Calculated properties

Crystal, Case, Theory, Remark, Electron affinity (EA) [eV]
Mo2Te3S, "sheet, +1.2% biaxial strain in its plane", DFT-r2SCAN, doubtful, 3.90
CdGeI6, atomically thin sheet, PBE+rVV10L, -, 5.61
Br6CdNi2, "atomically thin sheet, +1% in-plane uniaxial strain perpendicular to the shortest lattice vector", DFT (LDA), -, 5.41
MoO6TeZn, atomically thin sheet, PBE0@PBE, -, 3.89